Calculated properties

According to DFT (r2SCAN), the (001) face of cerium beryllium nitride CeBe2N2 [I4/mmm, #139] has a specific surface energy of 1.1 J m⁻².

According to DFT (r2SCAN), the (0001) face of hexagonal TaSi2 (remark: on (0001), nearest to Ta) has a dissociation barrier of adsorbed H2 (r2SCAN) of 0.14 eV and a r2SCAN transition-state energy for H2 dissociation of -0.46 eV.

According to hybrid DFT (HSE06), Rb2GeSe3 [C2/m, #12] has a calculated bandgap of 2.5 eV.

According to DFT (r2SCAN), HfH2P2O6 [P21/c, #14] has an ε∞ (r2SCAN) of 2.54.

According to DFT (r2SCAN), Mo2ReSi6 [Immm] has an atomic volume of 13 Å3/atom.

According to DFT (r2SCAN), the barium strontium oxide BaSrO2 [P4/nmm, #129] has a net spin moment of 0.0 Bohr magnetons per atom.

At the DFT (r2SCAN) level, intermetallic NdTb2Ni2 [C2/m, #12] (remark: 4f moments left out) shows a net spin moment of 0.0 Bohr magnetons per atom.

At the r²SCAN+rVV10 level, Be6Te4I3Br [I-42d, #122] shows a density of 4.79 g/cm³, a decomposition energy ΔEd (compound minus competing phases) of 17 meV per atom and a cohesive energy of 3.38 eV/atom.